Calculated properties

Crystal, Symmetry, System, Functional, Calculated bandgap [eV]
RuTa8 (110) surface, I4/mmm, slab thickness = 13.8 Å, BEEF-vdW, 0.00